Calculated properties

At the PBEsol level, Ge7Si (space group R3m) shows a frequency of the lowest Γ-point optical mode (negative values denote imaginary frequencies) of 50.60 1/cm.
According to HSE06, Hf5ZrO3 (space group P31m) has a frequency of the lowest Γ-point optical mode (negative values denote imaginary frequencies) of 102.2 1/cm.
According to PBE0, GaAlB2P4 (space group Pm) ((100) biaxial strain, ε∥ = -2.4%, ε⊥ = 0) has a frequency of the lowest Γ-point optical mode (negative values denote imaginary frequencies) of 84.05 1/cm.
At the PET-OMAD-S (machine-learned potential) level, InAl4AsSb4 (space group R3m) shows a frequency of the lowest Γ-point optical mode (negative values denote imaginary frequencies) of 34.19 1/cm.
According to SOGGA, CdHg5S4Te2 (space group P3m1) has a frequency of the lowest Γ-point optical mode (negative values denote imaginary frequencies) of 13.21 1/cm.
At the PBEsol level, NaCdPO4 (space group I-4) (+3% isotropic strain within the (100) plane) shows a frequency of the lowest Γ-point optical mode (negative values denote imaginary frequencies) of 102.8 1/cm, an orientationally averaged electronic relative permittivity εr,∞ of 2.591 and a n_avg (long-wavelength limit, mean over directions) of 1.610.
According to PET-MAD-S 1.6 (machine-learned potential), KBe4As3 (space group P4/mmm) has a frequency of the lowest Γ-point optical mode (negative values denote imaginary frequencies) of 84.75 1/cm, an orientation-averaged phonon thermal conductivity at 300 K of 5.042 W m⁻¹ K⁻¹, a basal-plane (⊥ c) lattice thermal conductivity at T = 300 K of 6.986 W m⁻¹ K⁻¹, a κph ∥ c at 300 K of 1.153 W m⁻¹ K⁻¹ and a mean phonon thermal conductivity κph at 300 K, excluding phonon-isotope scattering of 5.051 W m⁻¹ K⁻¹.
According to HSE06, SrCaPt2Zn (space group Imm2) has a frequency of the lowest Γ-point optical mode (negative values denote imaginary frequencies) of 84.35 1/cm.
According to PET-OMat-S (machine-learned potential), Pt4Ag (space group R-3m) has a frequency of the lowest Γ-point optical mode (negative values denote imaginary frequencies) of 29.75 1/cm.
According to PET-MAD-S 1.6 (machine-learned potential), Cu2HfP2 (space group P-3m1) (2 GPa) has a frequency of the lowest Γ-point optical mode (negative values denote imaginary frequencies) of 108.3 1/cm.
According to r²SCAN, PbN3Cl (space group P21/m) (uniaxial strain ∥ [001]: +1.6%) has a frequency of the lowest Γ-point optical mode (negative values denote imaginary frequencies) of 27.37 1/cm, an orientationally averaged electronic relative permittivity εr,∞ of 4.845 and a n_avg (long-wavelength limit, mean over directions) of 2.201.
According to PET-OMat-S (machine-learned potential), B4N2PAs (space group P3m1) (3 GPa) has a frequency of the lowest Γ-point optical mode (negative values denote imaginary frequencies) of 131.0 1/cm.
At the r²SCAN+D3(BJ) level, BaSrCaB2O6 (space group Cm) shows a frequency of the lowest Γ-point optical mode (negative values denote imaginary frequencies) of 93.16 1/cm, an orientationally averaged electronic relative permittivity εr,∞ of 3.143 and a n_avg (long-wavelength limit, mean over directions) of 1.773.
At the rVV10 level, CuAlSe2 (space group P42/m) shows a frequency of the lowest Γ-point optical mode (negative values denote imaginary frequencies) of 49.41 1/cm, an orientation-averaged phonon thermal conductivity at 300 K of 1.882 W m⁻¹ K⁻¹, a basal-plane (⊥ c) lattice thermal conductivity at T = 300 K of 1.195 W m⁻¹ K⁻¹, a κph ∥ c at 300 K of 3.257 W m⁻¹ K⁻¹ and a mean phonon thermal conductivity κph at 300 K, excluding phonon-isotope scattering of 1.900 W m⁻¹ K⁻¹.
According to r²SCAN, α-Sr2VO4 (+2% isotropic strain within the (001) plane) has a frequency of the lowest Γ-point optical mode (negative values denote imaginary frequencies) of 120.8 1/cm.
At the CHGNet 0.3.0 (machine-learned potential) level, Pt8NiPd (space group P4/m) (+0.8% isotropic strain within the (001) plane) shows a frequency of the lowest Γ-point optical mode (negative values denote imaginary frequencies) of 50.34 1/cm.